Formula; Symmetry; System; Functional; Remark; Result
MnFeSn2; P4/mmm; -; WC; not the ground state; net magnetic moment 0.89 μB/atom
MgZn3SSe3; P3m1; -; hybrid DFT (HSE06); -; theoretical band gap 2.77 eV
NbV4Ir; F-43m; -; r²SCAN+rVV10; -; density of states within about 0.2 eV of the Fermi level 1.215 states/eV per atom
Rb2SeCl6; Fm-3m; -; TASK; -; theoretical smallest direct gap 3.451 eV
Mo2Co3Si4; Imm2; -; mBEEF; doubtful: it includes the strain energy of another functional's geometry; formation energy -0.27 eV/atom
FeCo5Ga6; Immm; -; DFT (LDA); -; theoretical band gap 0.00 eV
AgZnNbO4; I-4; +1.5% (001) biaxial strain, out-of-plane dimension fixed; hybrid DFT (HSE06); -; "mean distance to the nearest neighbour 1.948 Å; shortest distance from Ag to its first shell of neighbours 2.441 Å; longest distance from Ag to its first shell of neighbours 2.441 Å"
HfNi4Zn2Ge; P4/mmm; -; optB88-vdW; -; density of states within about 0.2 eV of the Fermi level 0.590 states/eV per atom
TiSnSSe3; Cm; -; PBEsol+DMFT; -; "largest lasting moment of a d shell in the paramagnet 0.000 μB; largest instantaneous moment of a d shell 1.437 μB; mass enhancement of the quasiparticles 1.020"
BaTaIrO6; P312; -; SCAN+rVV10; -; largest spin moment on one atom 1.193 μB
Cd3BiCl3; Pm; -; DFT-PBEsol; doubtful: the cells may differ in a second way, such as a distortion that only some of them made, so their differences needn't come from the stated change; theoretical band gap 0.50 eV
NdSCl; P4/nmm; -; hybrid DFT (HSE06); -; theoretical band gap 1.82 eV
ordered CuGaSe0.5Te1.5; Fmm2; -; DFT (r2SCAN); -; "density 5.839 g/cm³; mean distance to the nearest neighbour 2.485 Å"
LiBSe2; I-42d; -; DFT (r2SCAN); -; "hole mass (harmonic mean over directions) 0.391 m_e; median energy of the optical transitions 6.384 eV"
W4Ni; I4/m; (001)-plane biaxial strain: -3%; OFR2; -; theoretical band gap 0.00 eV
Pb2CoWO6; C2/m; -; DFT (r2SCAN); -; formation energy -1.70 eV/atom